{"compound": "a-InGaZnO₄ (6.9 OH/nm²)", "system": "loss peak (mostly the antisymmetric C-H stretch of CH3 bonded to C) in the infrared difference spectrum (after less before, reacting groups only, field normal to the surface, 20 cm-1 line width) of the step O-SiH2(NEt2)* + H2O → O-SiH2(OH)* + HNEt2 (earlier: SiH2(NEt2)2 binds at O-H and loses NEt2 as HNEt2), A_cell = 1.2 nm²", "method": "r2SCAN+rVV10", "remark": "such values missed their lab check in r2SCAN+rVV10; one small patch, and a learned potential made the glass; the product may have lower forms", "band position (harmonic approximation) [1/cm]": 3094}
{"compound": "otherwise hydrogen-terminated Si(110) surface", "system": "band of the symmetric Ge-H stretch of GeH3 bonded to Ge (2 modes per cell) at the reacting site after the step Ge2H6(g) → GeH3* + GeH3* (at two bonded surface atoms (bare Ge and bare Ge)), A_cell = 1.3 nm²", "method": "rev-vdW-DF2", "remark": "the product may have lower forms", "intensity-weighted band centre (harmonic) [1/cm]": 2032}
{"compound": "a-SiO₂ (4.1 OH/nm²)", "system": "band of the bend of OH bonded to Si (mixed with the Si-O stretch of OH bonded to Si; O-C stretch of CH3 bonded to O; 2 modes per cell) at the reacting site after the step O-H* + Si(nPr)(OMe)3 → O-Si(nPr)(OMe)2* + MeOH, A_cell = 1.5 nm²", "method": "rev-vdW-DF2", "remark": "such values missed their lab check in r2SCAN+rVV10; one small patch, and a learned potential made the glass; the product may have lower forms", "intensity-weighted band centre (harmonic) [1/cm]": 1031}
{"compound": "cubic Y2O3", "space_group": "Ia-3", "system": "Zr on Y's site next to interstitial O, charge -1, C1 symmetry, local vibrational mode: the highest of 3, mainly a stretch of Zr-O", "method": "r2SCAN", "remark": "its lab check passed, but had no case like this", "harmonic wavenumber ν̃ [1/cm]": 677, "harmonic vibrational frequency with ¹⁸O substituted for ¹⁶O at the defect O atom [1/cm]": 665}
{"compound": "pristine Rh(111) slab", "system": "band of the C-H stretch of CH bonded to two C and Rh (the higher in wavenumber of 2 such; 4 modes per cell) at the reacting site after the step RuCp2 → Ru(C5H5)* + C5H5*, A_cell = 1.0 nm²", "method": "PBEsol", "remark": "such values missed their lab check in r2SCAN+rVV10; the product may have lower forms", "intensity-weighted band centre (harmonic) [1/cm]": 3090}
{"compound": "wurtzite GaN", "space_group": "P63mc", "system": "Ca on Ga's site next to S on N's site, charge 0, C3v symmetry, local vibrational mode: the highest of 2, 2-fold degenerate, in a phonon gap", "method": "HSE06 at r2SCAN's lattice", "remark": "its lab check passed, but had no case like this", "harmonic wavenumber ν̃ [1/cm]": 413}
{"compound": "β-Si₃N₄(0001) surface terminated with 6.0 NH₂ and 6.0 NH per nm²", "system": "band of the symmetric N-H stretch of weakly hydrogen-bonded NH2 bonded to Hf and Si (2 modes per cell) at the reacting site after the step N-H* + N-Hf(NH2)3* → (N)2Hf(NH2)2* + NH3 (earlier: HfCl4 binds at N-H and loses Cl as HCl, then NH3 replaces the grafted group's Cl with NH2, releasing HCl (three times)), A_cell = 1.5 nm²", "method": "r2SCAN+rVV10", "remark": "such values missed their lab check in r2SCAN+rVV10; the product may have lower forms", "intensity-weighted band centre (harmonic) [1/cm]": 3427, "harmonic band position after H → D exchange [1/cm]": 2481}
{"compound": "hydroxylated monoclinic HfO₂(1̄11) slab carrying 2.3 bridging and 2.3 terminal OH groups per square nanometer", "system": "band of the skeletal bend at Mo bonded to five F and two O (mixed with the skeletal bend at Hf bonded to F and six O; the lower in wavenumber of 2 such; one mode per cell) at the reacting site after the step O-H* + MoF6 → O-MoF5* + HF, A_cell = 1.3 nm²", "method": "rev-vdW-DF2", "remark": "such values missed their lab check in r2SCAN+rVV10; other bonds also changed, which the equation doesn't show; the product may have lower forms; less sure, as it couples to atoms that were held", "band position (harmonic approximation) [1/cm]": 305}
{"compound": "zinc-blende SiGe", "space_group": "F-43m", "system": "P on Ge's site next to interstitial F, an ordered alloy, charge 0, C3v symmetry, local vibrational mode: the highest of 5, mainly a stretch of Si-F", "method": "HSE06 at r2SCAN's lattice", "harmonic mode frequency ω (64-site supercell, Brillouin zone sampled at one point) [1/cm]": 492}
{"compound": "4H-SiC", "space_group": "P63mc", "system": "C on Si's site next to a vacancy of Si, 4H polytype, charge -2, Cs symmetry, local vibrational mode: the 3rd highest of 4 found about its light atoms, mainly a stretch of C-C, in a phonon gap", "method": "PBEsol at r2SCAN's lattice", "remark": "its lab check passed, but had no case like this; the ground state's spin is unsure; further local modes may be missing", "harmonic wavenumber ν̃ [1/cm]": 695}
{"compound": "zincblende GaAs", "system": "complex formed by H in an interstitial position and a B dopant on a Ga site, charge -1, C3v symmetry, local vibrational mode: the 2nd highest of 4, a bend or wag of H across its bond to B, 2-fold degenerate", "method": "PBEsol at r2SCAN's lattice", "harmonic mode frequency ω (64-site supercell, Brillouin zone sampled at one point) [1/cm]": 952}
{"compound": "cubic Sc2O3", "space_group": "Ia-3", "system": "N on O's site next to Zr on Sc's site, charge 0, C1 symmetry, local vibrational mode: the only one", "method": "r2SCAN", "remark": "its lab check passed, but had no case like this", "harmonic wavenumber ν̃ [1/cm]": 756, "harmonic wavenumber after ¹⁴N → ¹⁵N isotopic substitution at the defect N atom [1/cm]": 741}